We ran PBE on the (11-20) surface of InAlSb2 [R3m] (6.7 Å film) (remark: doubtful: it includes the strain energy of another functional's geometry) and found that its surface energy is 0.43 J/m2.
When the (100) surface of KAlF4 [I-4m2] (18.3 Å film) is calculated with PBE, the surface energy is 0.16 J/m2.
In the lab, Zr (α (hcp), P63/mmc) shows a mean surface energy of 1.9 J/m². We ran AM05 on omega-phase Zr(0001) surface (film 11.4 angstroms in thickness) (remark: doubtful: it includes the strain energy of another functional's geometry) and found that its surface energy is 2.32 J/m2.
We ran PBEsol on Na₃HF₂(100) surface [C2/m, #12] (film 5.0 angstroms in thickness) (remark: doubtful: it includes the strain energy of another functional's geometry) and found that its surface energy is 0.57 J/m2.
When AlBAs₂(110) surface [C2/m, #12] (film 3.5 angstroms in thickness) is calculated with PBE, the surface energy is 0.68 J/m2.
When WMo₂Ge₄Si₂(001) surface [C2/m, #12] (film 12.5 angstroms in thickness) is calculated with PBE (remark: doubtful: it includes the strain energy of another functional's geometry), the surface energy is 1.35 J/m2.
We ran BLYP on InGaAs₂(11-20) surface [P3m1, #156] (film 8.3 angstroms in thickness) (remark: doubtful: it includes the strain energy of another functional's geometry) and found that its surface energy is 0.26 J/m2.
We ran LDA on the (10-10) surface of C14 Laves phase NbFe2 [P63/mmc] (8.1 Å film) (remark: doubtful: it includes the strain energy of another functional's geometry) and found that its surface energy is 3.63 J/m2.
We ran MACE-MPA-0 (machine-learned potential) on Be₃CdS₂Te₂(11-20) surface [R3m, #160] (film 9.8 angstroms in thickness) and found that its surface energy is 0.20 J/m2.
When L10 NiPt(110) surface [P4/mmm, #123] (film 11.4 angstroms in thickness) is calculated with vdW-DF-C09 (remark: doubtful: it includes the strain energy of another functional's geometry), the surface energy is 2.85 J/m2.
We ran AM05 on CuNbO₃(100) surface [C2/m, #12] (film 5.1 angstroms in thickness) and found that its surface energy is 0.28 J/m2.
We ran PET-OMAD-S (machine-learned potential) on LiAgCl₂(110) surface [P4/mmm, #123] (film 8.0 angstroms in thickness) and found that its surface energy is 0.15 J/m2.
When TaMo₄(110) surface [I4/m, #87] (film 9.9 angstroms in thickness) is calculated with LDA, the surface energy is 3.55 J/m2.
When Cs₂SeBr₆(111) surface [Fm-3m, #225] (film 18.5 angstroms in thickness) is calculated with r²SCAN, the surface energy is 0.09 J/m2.
When PtCuSn₂(010) surface [Pnnm, #58] (film 7.0 angstroms in thickness) is calculated with PET-OMat-S (machine-learned potential), the surface energy is 0.80 J/m2.
When FeCo₆(11-20) surface [R-3m, #166] (film 6.1 angstroms in thickness) is calculated with PBEsol, the surface energy is 2.88 J/m2.